Computed values

Calculations on an O self-interstitial in IGZO (InGaZnO4) (space group P2/m) (cation-ordered structure, total magnetic moment 0 μB for q = +2 and 1 μB for q = +1) with HISS (remark: this method missed its lab check) yield a transition level above valence band (+2/+1) of 0.95 eV and a transition level below conduction band (+2/+1) of 3.10 eV.